DFT results

## Tl2Pb2OsO6 (C2/m)
r2SCAN meta-GGA results
enthalpy of formation: -1.0 eV/atom